Simulation summary

With G0W0@ωB97X-D3(BJ)//ωB97X-D3(BJ), we obtain for gaseous Ni(CO)(PF3) (name: carbonyl(trifluorophosphine)nickel) (remark: not checked against measurements) a binding energy of occupied level 13 (counted from the highest, with levels of like energy grouped) of 19.2 eV, a binding energy of occupied level 14 (counted from the highest, with levels of like energy grouped) of 19.4 eV, a binding energy of occupied level 15 (counted from the highest, with levels of like energy grouped) of 22.5 eV, a binding energy of occupied level 16 (counted from the highest, with levels of like energy grouped) of 35.0 eV, a binding energy of occupied level 17 (counted from the highest, with levels of like energy grouped) of 38.2 eV and a binding energy of occupied level 18 (counted from the highest, with levels of like energy grouped) of 39.7 eV.

Calculations on the reaction Rh(EtCp)(cod)* → Rh(cod)* + (EtCp)* on Rh(211) precovered with 1.1 (EtCp) per nm² (1.78 nm² cell, cod: 1,5-cyclooctadiene) with harmonic transition-state theory on r2SCAN+rVV10//rev-vdW-DF2 (remark: the same calculation in rev-vdW-DF2 missed its lab check on clean surfaces' barriers; an adsorbate's ring lies on the surface, and has nearly left its metal; the slab's lower magnetic state isn't used; may be too fast, as any rise to the separated fragments isn't counted) yield a log10 of the forward rate constant in s⁻¹ (200 °C) of 12.9, a log10 of the forward rate constant in s⁻¹ (300 °C) of 12.8 and a log10 of the forward rate constant in s⁻¹ (400 °C) of 12.8.

With r2SCAN+rVV10, we obtain for the band of the antisymmetric C-H stretch of CH2 bonded to two Ir (one mode per cell) at the reacting site after the step Me* → CH2* + H* (earlier: Me is adsorbed alone) on bare Ir(111) (1.0 nm² cell) (remark: other bonds also changed, which the equation doesn't show; the product may have lower forms) a mean length of the stretching bonds of 1.095 Å and a Cartesian force constant between the bond's two atoms (along the bond) of 29.8 eV/Å².

With r2SCAN on r2SCAN+rVV10 geometries, we obtain for a free-standing (0001) film of 7 cation layers cut from wurtzite (P63mc) ZnO (2×2 cell, with 2 × (OH⁻ added on the positive face and H⁺ added on the negative face), doped with 1 Ga for Zn and 1 N for O per 36 Å² cell, dopants in the outermost cation layer at the polarization's negative face) (remark: not checked against measurements) a solution energy (taking up β-Ga2O3 and NH3 and giving off wurtzite ZnO and H2O) of 0.195 eV per Ga.

Calculations on the TiO₂-terminated (001) surface of tetragonal SrTiO₃, bare before adsorbing 2.5 HF per nm² (1.21 nm² cell) with r2SCAN+rVV10 (remark: a rebuilt layer, which a real surface needn't reach; from a provisional projection) yield a mean ICOHP of the intact back bonds to Ti before the modification (lifted surface O bonded to 1 H of the added atoms) of -4.58 eV and a mean ICOHP of the intact back bonds to Ti after the modification (lifted surface O bonded to 1 H of the added atoms) of -6.34 eV.

With DD-PBE0 on HSE06 geometries, we obtain for Mn on Ga's site next to P on N's site in wurtzite GaN [P63mc] (charge +1, spin 3/2, about Cs symmetry, nucleus: Ga with 4 N at 1.93 to 1.98 Å, 3.28 Å from the atom with the most spin, mean of 2 alike) a quadrupole coupling eQVzz/h of ⁶⁹Ga of 10.4 MHz and a net spin on the atom (in its Voronoi cell) of 0.011 electrons.

With HSE06, we obtain for a pair made of Cu at an interstitial site and a Zr substitutional on Hf (Cuᵢ–Zr_Hf) in m-HfO₂ (charge 0, spin 1/2, about C1 symmetry, nucleus: Cu with 3 O at 1.95 to 2.19 Å, 1 Zr at 2.55 Å and 3 Hf at 2.63 to 2.74 Å, part of the defect, 2.55 Å from the atom with the most spin) (remark: this charge is never the stable one) a net spin on the atom (in its Voronoi cell) of 0.242 electrons, a net s spin on the atom (in its PAW sphere) of 0.069 electrons, a net p spin on the atom (in its PAW sphere) of 0.031 electrons and a net d spin on the atom (in its PAW sphere) of 0.010 electrons.

Calculations on the wet-chemical oxidation of the Ge-Si bond in SiGe (GeH₂(OH)-SiH₃ cluster) by F⁻-containing aqueous H₂O₂ (3 further explicit waters, etchant at 1 mol/L, its parts already together, multistep oxidation) with ωB97M-V/SMD//B3LYP-D4 (remark: this method missed its lab check; ωB97M-V's barriers for Ge and SiGe are far above those from measured etch rates) yield a gas-phase electronic part of the Gibbs energy barrier at 25 °C of -31.0 kJ/mol, a continuum solvation part of the Gibbs energy barrier at 25 °C of 71.2 kJ/mol, a zero-point part of the Gibbs energy barrier at 25 °C of -5.5 kJ/mol, a thermal enthalpy part of the Gibbs energy barrier at 25 °C of 1.5 kJ/mol and an entropic (-TΔS) part of the Gibbs energy barrier at 25 °C of 45.6 kJ/mol.

With optB88-vdW on rev-vdW-DF2 geometries, we obtain for an ordered monolayer of the alkyne C10H18 (R-C≡CH → RCC* + ½ H2, R = octyl) on clean platinum (111) surface (4.28 molecules per nm², 2 per cell) (remark: not checked against measurements; noisy by about 0.05 eV) a work function of the uncoated surface of 5.99 eV.

With r2SCAN molecular dynamics, we obtain for one impact of a neutral 50 eV Ar atom on Si₃N₄ (amorphous, with F and NH, rearranged) (incident at 30° from the normal, on a line that passes 1.59 Å from H 1.0 Å below the top and 1.66 Å from N 1.8 Å below the top, slab at 0 K) (remark: the slab is thin for this impact; one trajectory, not a mean; a learned potential made the glass) a kinetic energy of the atoms that stay (at the run's end, after 539 fs) of 3.15 eV, a gain in potential energy (at the run's end, after 539 fs) of 15.49 eV and an energy carried off by the damping that stands for the surrounding solid (at the run's end, after 539 fs) of 31.74 eV.

With binary-encounter-Bethe (BEB) theory on G0W0 levels//ωB97X-D3(BJ), we obtain for gaseous MoO2Cl(NEtMe) (name: chloro(ethylmethylamido)dioxomolybdenum) (remark: not checked against measurements) a peak total electron-impact ionization cross section of 21.5 Å² and an electron energy at the peak of the ionization cross section of 80 eV.

With HSE06, we obtain for a pair made of a N substitutional on O and a N substitutional on O (NO–NO) in MgO [Fm3̄m] (charge -1, spin 1/2, about D2h symmetry, nucleus: O with 6 Mg at 2.05 to 2.16 Å, 3.02 Å from the atom with the most spin, mean of 4 alike) an isotropic ¹⁷O hyperfine coupling a of 3.60 MHz, an axial ¹⁷O hyperfine coupling b (A∥ = a + 2b) of -0.31 MHz, a quadrupole coupling eQVzz/h of ¹⁷O of 0.57 MHz, a field-gradient asymmetry η of 0.64, a net spin on the atom (in its Voronoi cell) of -0.002 electrons and a net p spin on the atom (in its PAW sphere) of -0.001 electrons.